one Sn atom on free-standing monolayer h-BN with a four-atom hole (one B and its three neighbours) by r2SCAN+rVV10 (remark: this method missed its lab check) → adsorption energy at the most stable site, relative to the isolated atom (positive = bound) 1.40 eV, transition-state energy for penetration relative to the free atom 0.27 eV, energy of the Sn atom at its global minimum site, bulk Sn as reference 1.99 eV, transition-state energy for passing through the sheet, relative to bulk Sn 3.66 eV, ΔE at the most stable site, relative to an adatom on the defect-free sheet -0.85 eV, energy at the through-sheet saddle point with respect to an adatom on the defect-free sheet 0.82 eV
Si (silicon), interstitial Fe atom, charge 0, spin 1, about Td symmetry, nucleus: Si with 4 Si at 2.35 to 2.36 Å, 4.72 Å from the atom with the most spin, mean of 4 alike by DD-PBE0 on HSE06 geometries (remark: the isotropic part lacks core polarization) → A$_{iso}$(²⁹Si) 0.94 MHz, b(²⁹Si) (A∥ = a + 2b) -0.20 MHz
amorphous multicomponent oxide with In, Ga and Zn cations in a mole ratio of 4:1:1, O atom (neighbours In at 2.05 Å (which has 5 O), In at 2.11 Å (6 O), Zn at 2.16 Å (5 O), In at 2.19 Å (6 O)), sample 3, generated by quenching, no defect introduced by HSE06 ΔSCF on r2SCAN geometries (remark: not checked against measurements; a learned potential made the glass) → O 1s BE shift vs. mean O BE of the defect-free film 0.16 eV
layer of atomic N on the Al/Sc-terminated Al3Sc(111) surface, 4.6 × 10¹⁴ N atoms/cm² by r2SCAN+rVV10 on rescaled rev-vdW-DF2 geometries (remark: the same calculation in rev-vdW-DF2 missed its lab check on pure metals) → mean adsorption energy per N atom (N taken from gaseous NH3 minus 3/2 H2, negative if exothermic) -0.66 eV
interstitial H in amorphous In-Ga-Zn oxide (In:Ga:Zn = 1:3:2), 168-atom sample no. 1, Fermi level at the conduction band minimum, against ½H2 by HISS (remark: a learned potential made the glass; not checked against measurements) → ΔE$_f$ of the most stable configuration among the sites, q = +1 -0.46 eV, E$_{form}$ at the most stable site (q = -1, hydride only for q = -1) -0.07 eV
bare tetragonal SrTiO3(001), TiO2-ended, etch step CH3Cl(g) → CH3 (on 1 O) + Cl (on 1 Ti) (CH3Cl breaking its C-Cl bond), 1.21 nm² cell by transition-state theory on r2SCAN+rVV10 (remark: not checked against measurements) → log10 of the rate per empty site in s⁻¹ for gas-phase reactant at 1 Torr crossing the barrier at 25 °C -10.7, log10 of the rate per empty site in s⁻¹ for gas-phase reactant at 1 Torr crossing the barrier at 250 °C -5.6, log10 of the rate per empty site in s⁻¹ for gas-phase reactant at 1 Torr crossing the barrier at 600 °C -2.7, log10 of the surface reaction rate constant in s⁻¹ at 25 °C, from the adsorbed state -10.3, log10 of the surface reaction rate constant in s⁻¹ at 250 °C, from the adsorbed state -0.9, log10 of the surface reaction rate constant in s⁻¹ at 600 °C, from the adsorbed state 4.2
β-ZrF$_4$(100) surface, reaction ZrI2* + 2 F* → Zr vacancy + ZrF2I2(g) at a top Zr atom (originally bonded to 6 F), cell area 1.54 nm² by r2SCAN+rVV10 (remark: not checked against measurements) → etch product desorption energy 3.29 eV
bare W(110), ordered monolayer of the alkyne C20H38 (R-C≡CH → RCC* + ½ H2, R = octadecyl), 3.54 molecules per nm², 1 per cell by BEEF-vdW on rev-vdW-DF2 geometries (remark: not checked against measurements) → per-molecule reaction energy ΔE$_r$ (from the uncoated surface and gaseous reactant, ΔE$_r$ < 0 favorable) -4.67 eV, WF of the uncoated surface 5.05 eV
amorphous In-Ga-Zn oxide (In:Ga:Zn = 1:1:4), H atom (neighbours Zn at 1.64 Å (which has 3 O), Zn at 1.78 Å (4 O); nearest O at 2.73 and 2.73 Å) at an O vacancy holding one H (charge 0; as H on metal; the missing O was bonded to 1 Ga and 2 Zn; nearest metals Ga at 1.8 Å, Zn at 1.9 Å, Zn at 2.1 Å, Zn at 3.2 Å and Zn at 3.2 Å) by HSE06 on r2SCAN geometries (remark: not checked against measurements; a learned potential made the glass; this form is never the stable one in HSE06) → ¹H isotropic hyperfine parameter a 70.7 MHz, smallest-magnitude eigenvalue of the ¹H hyperfine matrix 66.6 MHz, intermediate-magnitude principal value of the ¹H hyperfine tensor 67.4 MHz, largest-magnitude principal value of the ¹H hyperfine tensor 78.0 MHz
AlN (wurtzite), Lu content 8.33% of cation sites, fully relaxed, single Al$_{44}$Lu$_4$N$_{48}$ SQS by r2SCAN+rVV10 (remark: not checked against measurements) → a-axis length 3.156 angstrom, c-axis lattice parameter 5.009 angstrom
substitutional Al on an In site with added H near the amorphous HfO$_2$/amorphous In$_2$O$_3$ interface, distance from interface 1 into the amorphous In$_2$O$_3$: 6.7 Å by r2SCAN meta-GGA (remark: one site in one model; not checked against measurements) → hydrogen binding energy (positive when bound, relative to the free atom) for E$_F$ at the top of the valence band of amorphous In$_2$O$_3$ 4.77 eV, H binding energy with E$_F$ at midgap of a-In$_2$O$_3$ (free-atom reference, positive = bound) 4.20 eV, E$_{bind}$ of H (isolated-atom reference, positive = stable against loss of the atom), E$_F$ at the amorphous In$_2$O$_3$ CBM 3.64 eV
interfacial Si in the Ru(0001)/N-TiN(111) coincidence interface (N-terminated TiN), interfacial solute density of one atom per 1.01 nm², 16:13 surface cells in coincidence at 13.9°, TiN side strained by 0.3% and 0.3% by r2SCAN meta-GGA (remark: not checked against measurements; an idealized interface, with no sites tried inside the TiN) → ΔE$_{seg}$^s, bulk Ru substitutional site → TiN fracture surface (negative if segregation is favored) -1.13 eV